| formula | system | functional | Φ_(surface+adsorbate) [eV] |
|---|---|---|---|
| clean Cu(100) surface | adsorbed atomic N, adsorption density 0.99 nm⁻² | r²SCAN on r²SCAN+rVV10 geometries | 4.62 |